{"formula": "TiNbVW", "sg": "F-43m", "case": "(001) plane strained biaxially by +1.5%, remaining dimensions unchanged", "xc": "PET-OMAD-S (machine-learned potential)", "lowest Γ-point phonon frequency excluding acoustic modes (imaginary reported as negative) [cm-1]": 138.3}
{"formula": "Rh3Ru", "sg": "Pm-3m", "xc": "DFT-PBEsol", "theoretical bandgap energy [eV]": 0.0}
{"formula": "magnesium metasilicate post-perovskite", "case": "+1% [010] uniaxial strain", "xc": "DFT-PBEsol", "static dielectric constant": 15, "experimental value": "unstrained MgSiO3 (enstatite, Pbca): static permittivity 8.23 (natural mineral)"}
{"formula": "TaTi2N3", "sg": "P63mc", "case": "keeping the TaW2N3 lattice", "xc": "hybrid DFT (HSE06)", "density of states within about 0.4 eV of the Fermi energy [states/eV per atom]": 0.265, "spin polarization P close to the Fermi level [%]": -19.66, "maximum site-projected spin moment [Bohr magnetons]": 0.350}